DFT results

At the DFT-r2SCAN level, Zr5Sn13O36 (P-1) shows a hydrogenic donor binding energy of 27.57 meV, a donor Bohr radius of 17.1 Å and a static dielectric constant for point-charge screening of 15.1.